At the r2SCAN+rVV10 level, Ta3VSe8 (R-3m) shows a mean Bader basin volume (Ta) of 13.3 Å³, a mean Bader basin volume (V) of 10.4 Å³ and a mean Bader basin volume (Se) of 27.6 Å³.
At the r2SCAN level, Ir2MoSi (P4/mmm) shows a mean Bader basin volume (Ir) of 17.4 Å³, a mean Bader basin volume (Mo) of 13.6 Å³ and a mean Bader basin volume (Si) of 7.0 Å³.